Relaxed structures from a DFT study of interstitial H near the interface of amorphous HfO2 on amorphous Al2O3

They can include metastable forms and reference structures, such as a clean host or a free molecule. Learned potentials proposed many of the starting structures, and made any amorphous part.

A periodic cell (Al52HHf40O158, net moment 1 μB), relaxed in r2SCAN:
251
Lattice="11 0 0 0 11 0 0 0 23.3476" pbc="T T T"
Al 7.793 5.704 0.007
O 0.775 4.516 0.147
Hf 0.05 6.556 0.214
Hf 4.712 2.29 0.445
Hf 1.31 9.441 0.418
O 9.709 3.064 0.527
O 3.772 5.449 0.503
O 7.155 7.246 0.617
O 2.496 0.166 0.65
Hf 8.206 1.839 0.838
Hf 4.412 9.984 1.034
O 1.745 7.478 1.147
Hf 8.055 8.943 1.089
O 10.101 8.265 1.15
O 4.414 7.841 1.311
O 8.626 10.984 1.502
O 7.486 4.953 1.597
O 1.011 1.934 1.708
O 6.319 9.838 1.78
O 5.078 3.792 1.942
Hf 5.301 5.847 1.895
O 10.187 5.66 2.022
O 4.455 1.248 2.072
Hf 0.087 3.77 2.148
O 1.058 9.698 2.477
O 7.113 1.793 2.666
Hf 2.429 0.754 2.825
O 3.637 10.062 2.927
O 1.664 4.401 3.033
Hf 2.823 8.142 2.981
Hf 10.664 8.243 3.147
O 8.424 9.01 3.165
Hf 8.426 5.254 3.318
O 3.856 6.365 3.295
Hf 7.357 10.878 3.34
O 9.544 3.476 3.526
O 6.588 6.465 3.504
Hf 5.286 2.691 3.662
O 1.183 7.105 3.701
O 3.474 1.912 4.179
O 9.389 6.946 4.206
O 7.082 3.984 4.35
O 8.932 0.54 4.499
O 1.247 0.888 4.454
Hf 2.544 5.293 4.545
O 4.486 4.313 4.564
Hf 7.426 7.941 4.733
O 6.341 9.77 4.737
Hf 8.366 2.501 5.024
O 3.119 8.475 4.992
O 10.751 9.14 4.962
O 6.406 1.597 5.18
Hf 10.743 0.098 5.452
O 1.883 3.596 5.566
Hf 5.667 5.587 5.65
O 7.697 6.086 5.799
O 5.702 7.614 5.85
Hf 4.559 9.306 5.95
O 4.116 0.293 6.092
Hf 2.586 1.698 6.089
O 10.012 5.096 6.12
O 1.272 6.102 6.062
Hf 10.465 7.207 6.089
O 10.258 2.081 6.168
O 8.555 8.616 6.226
O 3.772 5.879 6.494
O 1.383 0.059 6.831
O 8.081 3.176 6.899
O 4.3 2.844 7.003
Hf 0.613 4.179 6.995
Hf 5.614 1.258 7.159
O 0.855 8.246 7.317
O 9.86 10.642 7.396
O 7.686 0.834 7.518
O 6.236 5.013 7.532
Hf 8.379 5.111 7.475
Hf 2.506 7.005 7.609
Hf 7.865 9.847 7.565
O 5.828 10.131 7.682
O 1.573 2.474 7.838
O 3.656 8.728 7.822
O 9.553 6.923 7.864
Hf 9.392 1.815 8.051
Hf 0.601 9.979 8.325
O 10.044 3.819 8.413
O 1.47 5.384 8.405
Hf 4.845 4.046 8.617
O 3.835 0.808 8.684
O 5.964 2.375 8.921
O 10.976 0.85 9.364
O 4.101 5.907 9.361
O 8.343 9.239 9.356
Hf 4.266 9.939 9.387
O 8.336 5.483 9.541
Hf 2.192 1.686 9.597
O 3.149 3.536 9.704
O 2.087 10.354 9.741
Hf 9.392 7.348 9.84
O 2.2 7.354 9.946
O 10.943 8.712 9.895
O 8.842 2.189 9.998
O 5.765 8.448 10.03
Hf 2.159 5.271 10.268
O 5.846 10.946 10.411
Hf 9.562 4.065 10.484
O 0.753 3.836 10.56
O 5.597 3.98 10.813
Hf 5.586 1.897 10.867
Hf 4.503 7.163 10.897
O 10.495 6.068 10.985
Hf 7.23 9.609 11.058
O 3.616 8.991 11.248
Hf 10.174 0.886 11.275
O 3.707 1.509 11.255
Hf 1.489 8.968 11.264
O 8.342 7.854 11.493
O 1.269 1.481 11.586
O 8.244 0.264 11.772
O 8.253 4.447 12.043
O 10.155 2.732 12.132
Al 6.516 4.742 12.054
O 3.119 6.021 12.065
O 6.088 6.476 12.072
O 10.963 10.155 12.075
Al 0.853 3.223 12.217
Al 2.719 1.22 12.72
O 6.465 2.045 12.707
Al 10.632 6.298 12.731
O 0.926 7.556 12.843
Al 7.447 7.321 12.967
O 6.805 9.075 12.997
O 0.636 4.863 13.123
O 2.118 10.435 13.202
Al 8.117 1.298 13.335
O 2.226 2.949 13.343
Al 2.394 6.782 13.49
O 9.013 6.34 13.578
O 4.219 0.643 13.661
O 9.815 0.712 13.698
O 6.621 4.538 13.847
Al 0.325 10.648 13.852
Al 8.4 4.506 13.95
O 3.487 8.112 14.02
Al 5.631 1.493 14.19
Al 3.561 9.996 14.248
O 8.631 2.776 14.31
O 7.02 0.427 14.535
O 4.54 5.691 14.638
Al 1.534 4.063 14.666
O 6.725 7.274 14.744
Al 6.835 9.666 14.668
O 0.893 1.185 14.856
Al 10.23 2.083 14.909
H 3.61 5.559 14.939
O 2.125 5.821 15.041
Al 4.894 7.522 15.023
Al 5.618 4.451 15.242
O 10.835 9.613 15.209
O 10.849 3.79 15.316
O 5.157 9.446 15.258
O 5.311 2.698 15.465
O 8.234 9.134 15.612
O 8.43 5.156 15.794
O 3.088 10.778 15.78
Al 8.22 7.25 15.868
Al 2.208 1.317 16.028
O 2.43 3.18 15.97
O 10.006 7.036 16.177
O 9.701 1.185 16.34
Al 10.262 5.151 16.419
Al 9.33 10.384 16.357
Al 0.058 8.43 16.509
O 4.288 7.285 16.674
O 5.939 4.84 16.948
Al 2.327 6.259 16.861
Al 4.341 10.259 17.022
O 1.635 7.902 17.143
Al 5.578 2.3 17.246
O 0.771 5.463 17.296
O 5.362 0.628 17.433
O 7.306 2.803 17.419
Al 7.72 4.626 17.39
O 7.388 7.117 17.472
Al 8.59 1.623 17.606
O 10.358 9.661 17.639
O 8.04 10.959 17.602
O 2.538 1.52 17.727
Al 2.58 3.351 17.776
Al 5.635 7.554 17.801
O 9.618 4.343 17.921
O 3.246 5.127 17.887
O 5.542 9.266 17.989
O 2.962 10.048 18.193
O 4.452 3.112 18.419
Al 4.953 4.919 18.491
Al 2.135 8.634 18.689
Al 6.849 10.26 18.673
O 1.193 3.51 18.919
Al 0.201 5.024 19.006
O 7.685 5.105 19.116
O 9.214 2.021 19.174
O 5.359 6.535 19.168
Al 10.723 10.35 19.249
Al 2.716 0.489 19.254
Al 8.05 6.974 19.268
O 9.781 6.851 19.437
O 0.886 0.618 19.53
O 7.685 8.869 19.471
Al 8.873 3.812 19.63
O 0.714 8.965 19.677
O 1.184 6.251 19.884
O 3.128 7.892 19.895
O 6.755 0.418 20.105
Al 1.017 2.29 20.203
O 2.772 1.979 20.278
O 5.394 4.404 20.269
Al 4.009 3.18 20.413
Al 0.037 7.516 20.43
O 9.514 10.748 20.437
O 10.333 4.231 20.539
O 3.826 10.636 20.505
Al 8.329 1.236 20.573
Al 2.742 6.294 20.753
O 7.894 3.008 20.886
Al 5.78 6.077 20.985
O 7.307 6.998 20.982
O 3.013 4.513 21.101
Al 4.027 8.872 21.115
Al 7.305 8.742 21.195
Al 5.316 0.285 21.28
O 5.116 2.218 21.415
O 5.707 9.377 21.497
Al 6.432 3.462 21.654
O 4.367 6.947 21.694
O 0.504 2.401 21.915
O 0.019 8.027 22.124
Al 9.642 10.609 22.196
O 8.563 0.999 22.347
Al 10.407 3.858 22.364
O 6.447 5.08 22.386
O 1.958 6.337 22.369
O 8.422 9.323 22.448
O 9.444 5.49 22.719
O 3.115 8.939 22.695
Al 2.52 4.558 22.885
O 0.192 10.96 22.944
O 5.119 0.375 23.053
O 2.845 2.791 23.221
Al 1.357 1.514 23.322
O 6.652 2.698 23.309
Al 3.317 7.147 23.339

A periodic cell (Al52HHf40O158, net moment 1 μB), relaxed in r2SCAN:
251
Lattice="11 0 0 0 11 0 0 0 23.3476" pbc="T T T"
Al 3.316 7.155 0.016
O 0.77 4.52 0.149
Hf 0.046 6.561 0.23
Hf 1.311 9.447 0.433
Hf 4.71 2.285 0.451
O 9.705 3.068 0.531
O 3.77 5.453 0.514
O 7.164 7.267 0.575
O 2.496 0.171 0.657
Hf 8.21 1.832 0.84
Hf 4.413 9.992 1.049
Hf 8.06 8.952 1.101
O 1.744 7.484 1.161
O 10.107 8.272 1.157
O 4.419 7.845 1.324
O 8.637 10.983 1.493
O 7.48 4.975 1.593
O 1.006 1.939 1.712
O 6.324 9.848 1.782
O 5.079 3.782 1.935
Hf 5.291 5.839 1.915
O 10.187 5.665 2.018
O 4.463 1.235 2.069
Hf 0.088 3.775 2.157
O 1.058 9.709 2.486
O 7.116 1.792 2.654
Hf 2.425 0.755 2.836
O 3.633 10.065 2.938
O 1.663 4.41 3.037
Hf 2.823 8.145 3.001
Hf 10.663 8.251 3.163
O 8.425 9.017 3.172
Hf 8.422 5.263 3.325
O 3.85 6.365 3.303
Hf 7.356 10.885 3.359
O 9.546 3.487 3.531
O 6.589 6.472 3.5
Hf 5.293 2.687 3.664
O 1.179 7.111 3.716
O 3.475 1.919 4.173
O 9.395 6.949 4.207
O 7.081 3.98 4.343
O 8.943 0.537 4.494
O 1.254 0.883 4.465
O 4.497 4.319 4.549
Hf 2.551 5.283 4.561
Hf 7.435 7.941 4.743
O 6.339 9.763 4.736
Hf 8.378 2.499 5.027
O 3.132 8.466 5.002
O 10.76 9.138 4.978
O 6.418 1.579 5.156
Hf 10.751 0.097 5.476
O 1.881 3.593 5.568
Hf 5.686 5.579 5.65
O 7.713 6.073 5.78
O 5.709 7.603 5.856
Hf 4.569 9.303 5.965
O 4.12 0.288 6.077
Hf 2.591 1.695 6.096
O 10.039 5.117 6.133
O 1.307 6.104 6.082
Hf 10.501 7.216 6.107
O 10.259 2.078 6.162
O 8.556 8.621 6.23
O 3.796 5.833 6.522
O 1.389 0.055 6.845
O 8.092 3.191 6.887
O 4.302 2.844 6.963
Hf 0.629 4.19 7.016
Hf 5.618 1.256 7.152
O 0.886 8.236 7.344
O 9.873 10.638 7.406
O 7.696 0.842 7.495
O 6.261 5.023 7.535
Hf 8.399 5.122 7.483
Hf 7.88 9.854 7.573
Hf 2.546 6.982 7.651
O 5.837 10.142 7.673
O 1.573 2.478 7.835
O 3.671 8.726 7.835
O 9.562 6.945 7.87
Hf 9.397 1.819 8.052
O 10.047 3.824 8.412
O 1.457 5.395 8.438
Hf 0.623 9.966 8.357
Hf 4.818 4.071 8.568
O 3.832 0.826 8.661
O 5.954 2.401 8.883
O 4.07 5.934 9.297
O 10.973 0.849 9.361
O 8.367 9.265 9.365
Hf 4.26 9.963 9.394
O 8.36 5.495 9.546
Hf 2.182 1.687 9.599
O 3.152 3.545 9.694
O 2.102 10.361 9.753
Hf 9.425 7.354 9.86
O 10.975 8.705 9.928
O 8.824 2.197 9.978
O 2.228 7.348 9.993
O 5.767 8.474 10.007
Hf 2.151 5.256 10.31
O 5.845 10.979 10.394
O 0.753 3.793 10.546
Hf 9.558 4.061 10.493
Hf 5.572 1.937 10.828
O 5.59 4.024 10.762
Hf 4.491 7.173 10.857
O 10.531 6.067 11.002
Hf 7.216 9.623 11.045
O 3.697 1.521 11.235
Hf 10.165 0.846 11.263
Hf 1.516 8.918 11.342
O 3.636 9.005 11.251
O 8.364 7.893 11.486
O 1.257 1.453 11.581
O 8.228 0.28 11.756
O 8.224 4.457 12.034
Al 6.49 4.788 12.016
O 3.21 5.959 12.047
O 6.11 6.531 12.027
O 10.126 2.691 12.108
O 10.952 10.128 12.1
Al 0.834 3.17 12.206
Al 2.723 1.218 12.703
O 6.451 2.094 12.662
Al 10.736 6.283 12.761
Al 7.484 7.345 12.946
O 1.107 7.462 12.855
O 6.812 9.109 12.998
O 0.607 4.766 13.085
O 2.111 10.463 13.195
Al 8.101 1.35 13.294
O 2.218 2.913 13.343
O 4.227 0.665 13.644
O 9.058 6.35 13.558
Al 2.701 6.64 13.636
O 9.782 0.72 13.695
O 6.543 4.613 13.818
Al 0.311 10.673 13.848
Al 8.337 4.544 13.928
O 3.537 8.212 14.014
Al 5.609 1.579 14.159
Al 3.561 10.039 14.233
O 8.601 2.818 14.284
O 7.003 0.512 14.517
Al 1.491 4.056 14.636
O 4.346 5.92 14.594
Al 6.854 9.757 14.65
O 6.786 7.286 14.709
O 0.849 1.198 14.861
Al 10.187 2.099 14.894
Al 4.984 7.592 14.914
Al 5.39 4.63 15.119
O 1.878 5.816 15.055
O 10.828 9.638 15.203
O 10.814 3.78 15.323
O 5.196 9.504 15.281
O 5.207 2.837 15.361
O 8.233 9.175 15.601
O 8.391 5.192 15.765
Al 8.257 7.268 15.828
O 3.055 10.792 15.761
Al 2.17 1.324 16.017
O 2.372 3.195 15.982
O 10.024 7.041 16.157
O 9.647 1.21 16.325
Al 9.329 10.412 16.348
Al 10.167 5.098 16.408
Al 0.056 8.447 16.475
O 4.622 7.422 16.691
Al 2 6.148 16.791
H 4.263 6.528 16.838
O 5.86 4.89 16.884
Al 4.358 10.336 16.979
Al 5.483 2.442 17.128
O 1.639 7.868 17.111
O 5.242 0.786 17.29
Al 7.646 4.629 17.338
O 7.219 2.828 17.385
O 0.588 5.414 17.399
O 7.506 7.14 17.485
Al 8.521 1.659 17.574
O 10.354 9.671 17.627
O 8.025 10.973 17.608
O 2.462 1.518 17.727
O 3.247 5.326 17.736
Al 2.535 3.34 17.767
O 9.482 4.245 17.865
Al 5.883 7.729 17.933
O 5.588 9.417 18.017
O 2.981 10.034 18.166
O 4.342 3.224 18.367
Al 4.925 4.999 18.468
Al 2.157 8.611 18.661
Al 6.942 10.264 18.751
O 1.21 3.557 18.969
Al 0.145 5.046 19.111
O 7.639 5.101 19.093
Al 2.714 0.476 19.237
O 9.166 1.992 19.152
O 5.401 6.605 19.158
Al 10.729 10.35 19.237
Al 8.105 6.895 19.303
O 9.832 6.756 19.475
O 7.667 8.798 19.485
O 0.887 0.61 19.558
Al 8.82 3.777 19.579
O 0.717 8.946 19.634
O 1.204 6.245 19.919
O 3.13 7.893 19.901
O 6.763 0.413 20.131
Al 1.04 2.287 20.214
O 5.36 4.44 20.226
O 2.79 1.972 20.259
Al 3.995 3.204 20.398
Al 0.071 7.522 20.447
O 9.502 10.718 20.421
O 10.27 4.201 20.53
O 3.821 10.63 20.498
Al 8.333 1.238 20.578
Al 2.753 6.305 20.786
O 7.862 2.999 20.862
Al 5.784 6.074 20.987
O 7.343 6.957 21.01
O 3.007 4.517 21.117
Al 4.021 8.875 21.121
Al 7.305 8.7 21.237
Al 5.303 0.287 21.275
O 5.107 2.232 21.389
O 5.71 9.361 21.481
Al 6.424 3.449 21.66
O 4.372 6.943 21.697
O 0.512 2.415 21.916
O 0.024 8.043 22.128
Al 9.653 10.602 22.187
O 8.597 1.009 22.337
Al 10.395 3.859 22.37
O 6.433 5.063 22.379
O 1.96 6.347 22.39
O 8.427 9.327 22.45
O 9.445 5.493 22.716
O 3.117 8.938 22.701
Al 2.517 4.561 22.902
O 0.203 10.963 22.931
O 5.109 0.373 23.041
O 2.844 2.793 23.227
Al 1.357 1.517 23.329
O 6.651 2.677 23.299
Al 7.786 5.712 23.342

A periodic cell (Al52HHf40O158, charge -1), relaxed in r2SCAN:
251
Lattice="11 0 0 0 11 0 0 0 23.3476" pbc="T T T"
O 0.758 4.525 0.16
Hf 0.05 6.556 0.262
Hf 1.195 9.51 0.322
Hf 4.695 2.307 0.434
O 2.422 0.179 0.514
O 9.665 3.084 0.524
O 3.765 5.464 0.512
O 7.081 7.245 0.651
Hf 8.16 1.845 0.793
Hf 4.508 10 0.955
Hf 8.04 8.938 1.077
O 1.737 7.615 1.171
O 10.009 8.202 1.159
O 4.417 7.837 1.311
O 8.583 10.978 1.466
O 7.488 4.971 1.579
O 0.998 1.944 1.679
Hf 5.369 5.836 1.836
O 6.3 9.83 1.799
O 4.402 1.155 2.001
O 5.066 3.768 1.954
O 10.195 5.634 2.022
Hf 0.078 3.77 2.159
O 0.853 9.876 2.33
O 7.051 1.763 2.602
O 3.414 9.934 2.629
Hf 2.354 0.734 2.75
O 1.645 4.416 3.062
Hf 2.887 7.994 3.059
Hf 10.649 8.359 3.138
O 8.436 9.037 3.163
Hf 8.435 5.26 3.327
O 3.9 6.28 3.304
Hf 7.385 10.897 3.367
O 9.548 3.476 3.535
O 6.599 6.456 3.488
Hf 5.297 2.637 3.656
O 1.163 7.203 3.709
O 3.487 1.837 4.132
O 9.419 6.963 4.173
O 7.092 3.96 4.336
O 1.27 0.858 4.437
O 8.972 0.555 4.477
O 4.519 4.234 4.611
Hf 2.623 5.154 4.613
Hf 7.466 7.926 4.728
O 6.353 9.741 4.711
O 3.224 8.529 4.939
O 10.769 9.163 4.975
O 6.461 1.548 5.137
Hf 8.396 2.504 5.054
Hf 10.778 0.111 5.483
O 1.917 3.513 5.574
Hf 5.729 5.544 5.654
O 7.758 6.037 5.744
O 5.764 7.575 5.864
Hf 4.646 9.278 6.013
O 4.186 0.258 6.061
Hf 2.643 1.627 6.105
O 10.079 5.083 6.113
O 1.352 6.052 6.056
Hf 10.56 7.18 6.066
O 10.291 2.079 6.172
O 8.581 8.603 6.212
O 3.828 5.86 6.479
O 1.428 0.019 6.82
O 8.112 3.179 6.904
O 4.356 2.816 6.99
Hf 0.657 4.138 7.026
Hf 5.66 1.234 7.185
O 0.941 8.208 7.311
O 9.918 10.622 7.404
O 7.744 0.825 7.487
O 6.294 5.011 7.532
Hf 8.446 5.112 7.479
Hf 7.936 9.833 7.57
Hf 2.573 6.949 7.677
O 5.894 10.114 7.662
O 1.609 2.429 7.83
O 9.625 6.924 7.835
O 3.71 8.697 7.833
Hf 9.444 1.79 8.079
O 10.084 3.802 8.407
O 1.513 5.337 8.425
Hf 0.667 9.938 8.366
O 3.87 0.79 8.632
Hf 4.891 4.027 8.63
O 6.015 2.35 8.915
O 4.13 5.899 9.307
O 8.418 9.221 9.342
O 0.009 0.815 9.366
Hf 4.29 9.934 9.413
O 8.409 5.486 9.526
Hf 2.22 1.668 9.617
O 3.196 3.519 9.687
O 2.143 10.347 9.736
Hf 9.477 7.322 9.848
O 2.256 7.311 9.947
O 0.024 8.68 9.913
O 8.876 2.175 9.982
O 5.802 8.455 9.985
Hf 2.191 5.237 10.327
O 5.883 10.947 10.368
O 0.824 3.74 10.53
Hf 9.605 4.039 10.514
O 5.616 3.967 10.773
Hf 5.628 1.881 10.879
Hf 4.558 7.143 10.869
O 10.599 6.021 10.968
Hf 7.26 9.597 11.039
O 3.743 1.472 11.229
O 3.663 8.972 11.234
Hf 10.204 0.839 11.299
Hf 1.547 8.892 11.37
O 8.432 7.881 11.468
O 1.313 1.421 11.585
O 8.257 0.267 11.735
O 8.237 4.367 11.995
Al 6.522 4.739 12.029
O 3.27 5.947 12.042
O 6.188 6.483 11.96
O 10.203 2.698 12.104
O 10.997 10.108 12.097
Al 0.914 3.149 12.214
Al 2.775 1.186 12.726
O 6.471 2.033 12.704
Al 10.797 6.246 12.747
O 1.148 7.446 12.806
Al 7.538 7.306 12.92
O 6.832 9.107 12.939
O 0.718 4.758 13.052
O 2.139 10.44 13.224
Al 8.114 1.272 13.324
O 2.284 2.883 13.352
O 9.118 6.248 13.454
O 4.274 0.617 13.642
O 9.831 0.716 13.649
Al 2.816 6.613 13.67
O 6.573 4.573 13.813
Al 8.376 4.504 13.947
Al 0.34 10.666 13.873
O 3.575 8.197 14.036
Al 5.65 1.506 14.219
O 8.622 2.763 14.251
Al 3.596 10.008 14.279
O 7.032 0.398 14.522
O 4.432 5.913 14.62
O 6.902 7.332 14.617
Al 1.548 4.095 14.659
Al 6.833 9.598 14.661
O 0.857 1.202 14.874
Al 10.212 2.107 14.888
O 1.96 5.835 15.061
Al 5.447 4.606 15.154
Al 4.87 7.564 15.239
O 10.78 9.675 15.216
O 10.851 3.788 15.298
O 5.166 9.501 15.336
O 5.272 2.785 15.406
O 8.456 5.101 15.718
O 8.207 9.157 15.7
O 3.069 10.858 15.771
Al 8.256 7.258 15.853
Al 2.169 1.375 16.036
O 2.417 3.207 15.974
O 10.046 7.035 16.003
O 9.627 1.234 16.318
Al 10.245 5.165 16.38
Al 9.261 10.446 16.377
H 6.011 7.504 16.503
Al 10.956 8.463 16.476
Al 2.249 6.329 16.825
O 3.754 7.461 16.767
O 5.847 4.907 16.902
Al 4.265 10.389 17.046
Al 5.553 2.43 17.192
O 1.399 7.916 17.249
O 0.72 5.474 17.322
O 5.315 0.745 17.384
O 7.262 2.926 17.425
Al 7.677 4.903 17.397
O 7.817 6.796 17.502
O 7.962 0.034 17.606
Al 8.501 1.71 17.564
O 10.272 9.697 17.648
O 2.448 1.58 17.75
Al 2.506 3.428 17.77
Al 5.157 7.691 17.81
O 3.176 5.178 17.923
O 9.566 4.454 17.963
O 5.351 9.377 18.122
O 2.844 10.121 18.197
O 4.397 3.155 18.426
Al 4.898 4.957 18.454
Al 6.783 10.283 18.644
Al 2.038 8.682 18.676
O 1.138 3.571 18.941
Al 0.125 5.083 19.009
O 9.153 2.044 19.145
O 5.33 6.585 19.12
O 7.583 5.091 19.234
Al 10.646 10.389 19.235
Al 2.605 0.545 19.264
Al 8.026 6.956 19.278
O 7.588 8.864 19.416
O 0.781 0.679 19.554
Al 8.799 3.825 19.601
O 9.729 6.884 19.624
O 0.658 9.04 19.738
O 3.061 7.94 19.892
O 1.116 6.28 19.952
O 6.681 0.425 20.091
Al 0.927 2.358 20.201
O 2.688 2.015 20.308
O 5.304 4.457 20.28
Al 3.937 3.217 20.378
O 9.404 10.755 20.404
Al 8.25 1.262 20.524
Al 0.021 7.583 20.5
O 3.74 10.675 20.532
O 10.271 4.192 20.559
Al 2.692 6.315 20.754
O 7.823 3.003 20.873
Al 5.742 6.109 20.952
O 7.248 7.041 21.013
O 2.948 4.538 21.121
Al 7.231 8.779 21.144
Al 3.961 8.916 21.108
Al 5.255 0.331 21.241
O 5.042 2.258 21.41
O 5.638 9.403 21.522
Al 6.369 3.504 21.617
O 4.316 6.976 21.677
O 0.469 2.422 21.938
Al 9.527 10.622 22.149
O 0.089 8.124 22.211
O 8.465 1.007 22.315
Al 10.372 3.878 22.364
O 6.407 5.113 22.386
O 1.938 6.368 22.416
O 8.356 9.309 22.43
O 9.446 5.556 22.729
O 3.113 8.974 22.76
Al 2.504 4.582 22.891
O 0.065 10.959 22.894
O 5.169 0.413 23.027
O 2.827 2.822 23.24
Al 1.357 1.57 23.281
O 6.615 2.745 23.289
Al 7.774 5.743 23.32
Al 3.314 7.168 23.343
